DFT results

Within DFT-r2SCAN, Sn-site In (InSn) in ordered Sn0.125Si0.375Ge0.5 (space group #42) (1 in 4) is found to have an energy of substitution of 0.42 eV.
Ga-site Ca (CaGa) in zinc blende gallium phosphide (space group #216) (1 in 16) was studied in DFT-r2SCAN, where its unit-cell parameter a equals 5.507 angstrom, its doped-site bond distance d_avg, averaged over the 4 nearest neighbours equals 2.686 angstrom and its per-atom volume change ΔV/V0 equals 3.119 %.
The (100) surface plane of Mn3B4 (space group #71) (4.4 Å film) was studied in DFT-HSE06 (remark: doubtful), where its workfunction equals 4.25 eV.
Within vdW-DF2, the (001) surface of epsilon-Cu3Sn (space group Pmmn) (9.6 Å film) is found to have a density of states N(E) averaged over approximately EF ± 0.2 eV of 0.381 states/eV per atom.